crystal & space group & system & theory & remark & result \\
\hline
VSi2 & P6222 & interstitial S, most stable site, S next to 4 Si and 4 V, S taken from H2S with release of H2 & PBEsol on rescaled r2SCAN geometries & not checked against measurements & solution energy E_sol excluding zero-point energy 5.22 eV; solution energy E_sol with r²SCAN ZPE 5.15 eV \\
the aqueous cleavage of the Si-Ge bond of SiH2(OH)-GeH3 (a cluster model of SiGe) by F⁻ & - & 3 further explicit waters, etchant at 1 mol/L, associative path & ωB97M-V/C-PCM//B3LYP-D4 & this method missed its lab check; no saddle was found, so a constrained structure stands in for it & relative Gibbs energy of TS1 (Si-F formation, 25 °C, separated reactants taken as zero) 29.9 kJ/mol \\